Q: What does GFN1-xTB (tight binding) give for In$_4$GaP$_3$As$_2$ (space group R3m) (+2.4% biaxial strain in the (0001) plane, other dimensions held)?
A: The energy relative to the unstrained cell is 12.31 meV/atom and the mean in-plane stress, positive in tension is 2.991 GPa.

Q: What does GFN1-xTB (tight binding) give for W$_4$SeS$_7$ (space group R3m) (-0.5% biaxial strain in the (0001) plane)?
A: The energy relative to the unstrained cell is 0.643 meV/atom and the mean in-plane stress, positive in tension is -1.208 GPa.

Q: What does PET-OMAD-S (machine-learned potential) give for hafnium titanium silicide (HfTiSi$_2$) (space group Pmn2$_1$) (-1.5% biaxial strain in the (001) plane)?
A: The energy relative to the unstrained cell is 6.993 meV/atom and the mean in-plane stress, positive in tension is -4.917 GPa.

Task: estimate the PET-OMat-S (machine-learned potential) result for Cu$_2$MnSn intermetallic (space group Ama2) (+1.5% uniaxial strain along [100], other dimensions held) (remark: not the ground state).
Answer: energy relative to the unstrained cell 1.563 meV/atom and uniaxial stress, positive in tension 2.216 GPa

Q: What does MACE-MPA-0 (machine-learned potential) give for NiCuAl$_2$ intermetallic (space group P4/mmm) (+3.6% biaxial strain in the (001) plane, other dimensions held)?
A: The energy relative to the unstrained cell is 27.05 meV/atom and the mean in-plane stress, positive in tension is 8.619 GPa.

Q: What does AM05 give for Ag$_2$PbGeTe$_4$ (space group Ama2) (-0.8% biaxial strain in the (001) plane)?
A: The energy relative to the unstrained cell is 0.516 meV/atom and the mean in-plane stress, positive in tension is -0.322 GPa.

Q: What does MACE-MPA-0 (machine-learned potential) give for strontium lead titanium oxide (SrPbTi$_2$O$_6$) (space group I4mm) (-0.75% uniaxial strain along [001])?
A: The energy relative to the unstrained cell is 0.125 meV/atom and the uniaxial stress, positive in tension is -0.448 GPa.

Q: What does MACE-MPA-0 (machine-learned potential) give for In$_4$PAs$_2$Sb (space group Pm) (+1.5% biaxial strain in the (001) plane)?
A: The energy relative to the unstrained cell is 4.044 meV/atom and the mean in-plane stress, positive in tension is 1.398 GPa.